Calculated properties

r²SCAN predicts that fcc platinum has a density of states within about 0.2 eV of the Fermi energy of 1.772 states/eV per atom, an average Fermi velocity of 4.293 10⁵ m/s, a GH of 52.53 GPa, a Young's modulus E in the Hill approximation of 148.1 GPa, an elastic modulus C11 of 330.6 GPa and an elastic modulus C12 of 243.3 GPa. As measured, it has a shear modulus of 60.9 GPa (fcc, 298 K, annealed), a Young's modulus of 168 GPa (293 K), a C11 of 347 GPa (fcc) and a C12 of 251 GPa (fcc).

DFT-LDA predicts that trigonal Ge7C (space group P3m1, no. 156) (remark: doubtful) has a density of states within about 0.2 eV of the Fermi energy of 0.076 states/eV per atom.

GGA-PBEsol predicts that tetragonal NiCu2Zn (space group P4/mmm, no. 123) has a density of states within about 0.2 eV of the Fermi energy of 0.289 states/eV per atom and an average Fermi velocity of 6.225 10⁵ m/s.

rVV10 gives TaMoCN (space group R3m) a density of states within about 0.2 eV of the Fermi energy of 0.351 states/eV per atom and an average Fermi velocity of 5.740 10⁵ m/s.

GGA-PBEsol predicts that trigonal Ru3SiGe4 (space group P3m1, no. 156) (-2.25% (0001) biaxial strain, out-of-plane dimension fixed) has a density of states within about 0.2 eV of the Fermi energy of 0.693 states/eV per atom, an elastic strain energy of 14.74 meV/atom and an average in-plane stress (σxx + σyy)/2 (tensile > 0) of -6.214 GPa.

GGA-PBEsol gives rhombohedral SrAg4PSb (space group R3m, no. 160) (ε_biax = -2% in the (0001) plane) a density of states within about 0.2 eV of the Fermi energy of 0.191 states/eV per atom, an elastic strain energy of 9.360 meV/atom and an average in-plane stress (σxx + σyy)/2 (tensile > 0) of -3.613 GPa.

GGA-PBE predicts that Tc2Al (space group I4/mmm) (-2.25% uniaxial strain along [001], other dimensions held) has a density of states within about 0.2 eV of the Fermi energy of 0.529 states/eV per atom and an average Fermi velocity of 4.507 10⁵ m/s.

r2SCAN+rVV10 gives orthorhombic Pb2Cd2SeTe3 (space group Pmmm, no. 47) (remark: doubtful) a density of states within about 0.2 eV of the Fermi energy of 0.160 states/eV per atom.

r²SCAN predicts that rhombohedral Al3Ni2 (space group R-3m, no. 166) (-1% [0001] uniaxial strain) has a density of states within about 0.2 eV of the Fermi energy of 0.597 states/eV per atom.

WC predicts that Na4CaCS (space group P-6m2) (+4.5% shear strain between [11-20] and [0001]) (remark: doubtful) has a density of states within about 0.2 eV of the Fermi energy of 0.123 states/eV per atom.

r²SCAN predicts that orthorhombic TiNbRu4IrAl3 (space group Amm2, no. 38) (ε_biax = -2.25% in the (100) plane) (remark: doubtful) has a density of states within about 0.2 eV of the Fermi energy of 0.360 states/eV per atom.

WC predicts that κ-Co3AlC (remark: doubtful) has a density of states within about 0.2 eV of the Fermi energy of 0.516 states/eV per atom.

PBEsol+SOC gives rock-salt tantalum monocarbide (space group Fm-3m, no. 225) a density of states within about 0.2 eV of the Fermi energy of 0.324 states/eV per atom and an average Fermi velocity of 9.286 10⁵ m/s.

r²SCAN gives ZrNi2 (space group Fd-3m) a density of states within about 0.2 eV of the Fermi energy of 0.924 states/eV per atom.

GGA-PBE gives orthorhombic ZrHfSiGe (space group Pmmm, no. 47) (with the lattice vectors of ZrTiSiGe) a density of states within about 0.2 eV of the Fermi energy of 0.406 states/eV per atom and an average Fermi velocity of 4.541 10⁵ m/s.

r²SCAN predicts that rock-salt titanium mononitride (space group Fm-3m, no. 225) has a density of states within about 0.2 eV of the Fermi energy of 0.411 states/eV per atom and an average Fermi velocity of 7.249 10⁵ m/s.

r²SCAN gives trigonal Sn2S3Se (space group P3m1, no. 156) (with the lattice vectors of W2S3Se) a density of states within about 0.2 eV of the Fermi energy of 0.427 states/eV per atom.

GGA-PBEsol predicts that Ir2AlSi2 (space group P-3m1) has a density of states within about 0.2 eV of the Fermi energy of 0.206 states/eV per atom.

GGA-PBEsol predicts that tetragonal LaYCu2Sb4 (space group P4mm, no. 99) (ε_biax = +2.4% in the (110) plane) has a density of states within about 0.2 eV of the Fermi energy of 0.304 states/eV per atom and an average in-plane stress (σxx + σyy)/2 (tensile > 0) of 3.372 GPa.

r²SCAN gives A15 V3Au (space group Pm-3n, no. 223) a density of states within about 0.2 eV of the Fermi energy of 1.590 states/eV per atom.

GGA-PBEsol predicts that tetragonal CuSnO2 (space group P4/nmm, no. 129) has a density of states within about 0.2 eV of the Fermi energy of 0.373 states/eV per atom.

r²SCAN predicts that PbGe (space group F-43m) has a density of states within about 0.2 eV of the Fermi energy of 0.142 states/eV per atom and a ΔE relative to I-4m2 of -113.2 meV/atom.

SCAN predicts that cubic Pb3HgVP4 (space group P-43m, no. 215) (under an applied pressure of 4 GPa) (remark: doubtful) has a density of states within about 0.2 eV of the Fermi energy of 0.442 states/eV per atom.

GGA-PBE gives cubic antiperovskite Ni3ZnN a density of states within about 0.2 eV of the Fermi energy of 0.674 states/eV per atom.

GGA-PBEsol predicts that orthorhombic ScSbSeTe2 (space group Imm2, no. 44) has a density of states within about 0.2 eV of the Fermi energy of 0.659 states/eV per atom.

PBE+D3(BJ) predicts that trigonal titanium(IV) sulfide (space group P-3m1, no. 164) (+2.25% [11-20] uniaxial strain) (remark: doubtful) has a density of states within about 0.2 eV of the Fermi energy of 0.166 states/eV per atom.

PBE+D3(BJ) gives TiVS2Te2 (space group P3m1) (on the lattice of MoVS2Te2) a density of states within about 0.2 eV of the Fermi energy of 0.746 states/eV per atom, a DOS spin polarization near EF of -28.09 % and a largest local magnetic moment (spin contribution) of 0.520 μ_B.

GGA-PBEsol gives monoclinic ZrWMo2N4 (space group P2/m, no. 10) (ε_biax = +2% in the (010) plane) a density of states within about 0.2 eV of the Fermi energy of 0.469 states/eV per atom, an elastic strain energy of 17.46 meV/atom and an average in-plane stress (σxx + σyy)/2 (tensile > 0) of 13.35 GPa.

GGA-PBE gives tetragonal TiMo5 (space group P4/mmm, no. 123) (+2% strain along [100], no Poisson relaxation) (remark: doubtful: the k-mesh, or the interpolation on it, may be too coarse) a density of states within about 0.2 eV of the Fermi energy of 0.563 states/eV per atom.

TPSS predicts that orthorhombic nickel monosilicide (space group Pmmn, no. 59) (-1.5% [100] uniaxial strain) has a density of states within about 0.2 eV of the Fermi energy of 0.270 states/eV per atom, an average Fermi velocity of 5.854 10⁵ m/s, an elastic strain energy of 0.714 meV/atom and an axial stress under uniaxial loading (tensile positive) of -1.063 GPa.

GGA-PBEsol gives hexagonal MnFeAs (space group P-62m, no. 189) (remark: doubtful) a density of states within about 0.2 eV of the Fermi energy of 0.446 states/eV per atom and a DOS spin polarization near EF of -21.17 %.

PW91 predicts that cubic Si4GeC3 (space group P-43m, no. 215) (-1% [111] uniaxial strain) (remark: doubtful) has a density of states within about 0.2 eV of the Fermi energy of 0.103 states/eV per atom.